Computed values

HSE06 on r2SCAN geometries predicts that an O atom (bonded to 1 In and 3 Zn; 3.30 Å from the defect) at interstitial H (charge -1; as a hydroxyl; nearest metals Zn at 2.4 Å, Zn at 2.6 Å, In at 2.8 Å, In at 2.8 Å and In at 2.9 Å) in amorphous InGaZnO4 (a-InGaZnO4) (remark: such values missed their lab check; a learned potential made the glass; it may ionize in a larger cell; metals trap two of the electrons, and in HSE06 such forms are almost never as stable as charge +1) has a ¹⁷O quadrupole coupling constant (C_Q) of -1.54 MHz.